Calculated properties

| compound | space group | theory | result |
|---|---|---|---|
| trigonal CsNpVI₆ | P312 | r2SCAN+U | absolute local spin moment on Np including SOC 3.74 Bohr magnetons; absolute local spin moment on V including SOC 2.73 Bohr magnetons; total spin magnetic moment with spin-orbit coupling 6.89 μB per formula unit |
| hexagonal KCoI₃ | P6₃/mmc | r2SCAN+U+rVV10 | absolute local spin moment on Co including SOC 2.61 Bohr magnetons |
| hexagonal U₂Co₃Si | P6₃/mmc | r²SCAN | absolute local spin moment on U including SOC 0.77 Bohr magnetons; absolute local spin moment on Co including SOC 0.47 Bohr magnetons |
| trigonal TlCeMgCl₆ | P-31c | r2SCAN+U | absolute local spin moment on Ce including SOC 0.98 Bohr magnetons; total spin magnetic moment with spin-orbit coupling 0.99 μB per formula unit |
| rhombohedral CaPuI₆ | R-3 | r2SCAN+rVV10 | absolute local spin moment on Pu including SOC 4.14 Bohr magnetons; total spin magnetic moment with spin-orbit coupling 3.94 μB per formula unit |
| cubic Bi₄Mn₆O₁₉ | I23 | r2SCAN+U | absolute local spin moment on Mn including SOC 2.57 Bohr magnetons; total spin magnetic moment with spin-orbit coupling 15.97 μB per formula unit |
| Hf3TiZn8 | P3m1 | r²SCAN | absolute local spin moment on Ti including SOC 1.43 Bohr magnetons |
| monoclinic CuHgPO₄ | C2/m | r²SCAN | absolute local spin moment on Cu including SOC 0.68 Bohr magnetons |